Simulation summary

Task: estimate the HISS result for C on Si's site next to interstitial Cl in diamond cubic Si (Fd-3m) (net spin 0 μB at charge +1 and 1 μB at charge 0) (remark: this method missed its lab check).
Answer: (+/0) defect level above the top of the valence band 1.21 eV and (+/0) defect level below the bottom of the conduction band 0.22 eV

Task: estimate the r²SCAN with HSE06 band edges + a hydrogenic model with r²SCAN's band mass result for the Na interstitial in Ga₇AlAs₈ (F4̄3m, No. 216) (ordered alloy) (remark: a lower state may be missing; spin-orbit coupling matters here, and is left out).
Answer: (+/0) defect level above the top of the valence band 1.48 eV and (+/0) defect level below the bottom of the conduction band 0.01 eV

Task: estimate the DD-r²SCAN result for vanadium replacing Si paired with a Si vacancy in 4H-SiC (on a hexagonal Si lattice site and a quasi-cubic Si lattice site, respectively, total spin moment 1 μB in the -2 charge state and 0 μB in the -3 charge state) (remark: the spin is unsure; may be a broken-symmetry spin state).
Answer: (2-/3-) defect level above the top of the valence band 2.76 eV and (2-/3-) defect level below the bottom of the conduction band 0.74 eV

Q: What does r2SCAN give for an excess Au atom in non-crystalline Si₃N₄ (most stable site in each amorphous cell, cell-averaged) (remark: not checked against measurements; a learned potential made the glass; the guest binds to a flaw of the glass in some cells)?
A: The (+/-) defect level above the top of the valence band is 1.54 eV.

Task: estimate the DD-r²SCAN result for Sr replacing Ga in monoclinic Ga₂O₃ (Ga site type: 6 × O at mean 2.00 Å, spin polarization 2 μB at q = +1 and 1 μB at q = 0, metastable minimum used for q = 0) (remark: the same atoms are lower as another defect).
Answer: (+/0) defect level above the top of the valence band 1.34 eV and (+/0) defect level below the bottom of the conduction band 4.20 eV

Q: What does HSE06 give for B on Ga's site next to Sc on Ga's site in wurtzite GaN (P63mc) (in its lowest form at each charge) (remark: not checked against measurements)?
A: The (+/0) defect level above the top of the valence band is 0.43 eV, the pressure coefficient of ε(+1/0) − E_V is -46 meV/GPa and the linear pressure coefficient of E_CBM − ε(+1/0) is 84 meV/GPa.

Q: What does DD-RSH-CAM give for As on O's site in α-Al2O3 (R-3c) (remark: the host's gap may be too wide; this method missed its lab check)?
A: The (5+/4+) defect level above the top of the valence band is 3.42 eV, the (5+/4+) defect level below the bottom of the conduction band is 6.57 eV, the (4+/3+) defect level above the top of the valence band is 4.25 eV and the (4+/3+) defect level below the bottom of the conduction band is 5.74 eV.

Q: What does HSE06 give for As replacing S in Zn₄SeS₃ (P4̄3m, No. 215) (ordered alloy) (remark: the host's gap may be too narrow; not checked against measurements)?
A: The (+/0) defect level above the top of the valence band is 0.45 eV, the (+/0) defect level below the bottom of the conduction band is 2.58 eV, the (0/-) defect level above the top of the valence band is 1.03 eV and the (0/-) defect level below the bottom of the conduction band is 2.01 eV.